Hf$_4$ZrN$_5$ [R$\bar{3}$m] by DFT (r2SCAN) => ΔE$_f$ -1.90 eV per atom
TaMo [Cmmm], (010) surface plane by DFT (r2SCAN) => work function Φ 4.76 eV